Calculated properties

finite-field PBEsol predicts that those unreacted O-H bonds that were held in place (3 per cell) around the step O-H* + SiPh(OMe)3 → O-SiPh(OMe)2* + MeOH on hydroxylated (101) face of α-cristobalite SiO2 with 4.9 OH nm⁻² present as single silanols (1.6 nm² surface cell) (remark: not checked against measurements; another conformer than in r2SCAN+rVV10; the product may have lower forms; each bond is taken as a local mode) has a total infrared stretching intensity after the reaction step, polarised perpendicular to the surface of 29 km/mol.
LAK on r2SCAN geometries gives an O atom (bonded to 1 In and 3 Zn; 2.85 Å from the defect) at an O vacancy holding two H (charge 0; as two H on metals; the missing O was bonded to 2 In and 2 Zn; nearest metals Zn at 2.1 Å, Zn at 2.1 Å, In at 2.2 Å, In at 2.8 Å and Zn at 3.2 Å) in amorphous In-Zn oxide (In:Zn = 1:5) (remark: such values missed their lab check; a learned potential made the glass) a ¹⁷O quadrupole coupling C_Q (eQV_zz/h) of -1.98 MHz.